Computed values

Crystal; Space group; Theory; Remark; Energy of mixing from TiSiO4 and ZrSiO4 in the P2 structure [meV/atom]
Zr2TiSi3O12; P2; SCAN; doubtful: it includes the strain energy of another functional's geometry; -13.43